{"compound": "ScSiTe3", "space_group": "P-31m", "method": "HSE06+D3", "computed E_g (direct) [eV]": 1.668, "modulus of rigidity (Hill average) [GPa]": 13.68, "Young's modulus (Voigt–Reuss–Hill average) [GPa]": 33.43, "single-crystal elastic constant C11 [GPa]": 76.06, "single-crystal elastic constant C12 [GPa]": 16.08, "single-crystal elastic constant C13 [GPa]": 5.54}
{"compound": "LiVPtHg", "space_group": "F-43m", "system": "on the lattice of LiVPtZn", "method": "optB88-vdW", "bulk modulus B [GPa]": 245}
{"compound": "Nb4Co5Ni3", "space_group": "Pm", "method": "PBEsol", "atomic volume [Å³ per atom]": 12.3}
{"compound": "Hf3ZrS8", "space_group": "R-3m", "method": "rev-vdW-DF2", "crystallographic density D_x [g/cm3]": 5.392, "avg. NN distance r_NN [Å]": 2.545, "lattice parameter a [Å]": 7.256, "unit-cell parameter c [Å]": 17.90, "mean bond length between the Zr site and its 6 nearest neighbours [Å]": 2.564}
{"compound": "TiWCo5Pt", "space_group": "Pmm2", "method": "mBEEF", "E_f [eV per atom]": -0.22}
{"compound": "Mg4Hg3Se3Te4", "space_group": "R3m", "method": "PET-OMAD-S (machine-learned potential)", "atomic volume [Å³ per atom]": 30.8}
{"compound": "Sb4Se4TeS", "space_group": "C2/m", "method": "MGGAC", "computed E_g (direct) [eV]": 0.386}
{"compound": "zirconium monotelluride (ZrTe)", "space_group": "F-43m", "method": "MS2", "DOS near E_F (about ±0.2 eV) [states/eV per atom]": 1.788, "average Fermi velocity [10⁵ m/s]": 2.364}